Computed values

Within DFT (r2SCAN), O at the asymmetric 35.4° grain boundary (1 -4 1)/(-11 -4 5) (Σ27) in bcc Mo (most stable arrangement found, 3.17 solute atoms per nm²) (remark: not checked against measurements; the solute changed the boundary's structure) is found to have a segregation energy from its most stable site in bulk Mo (negative if bound) (mean per solute atom) of -2.87 eV.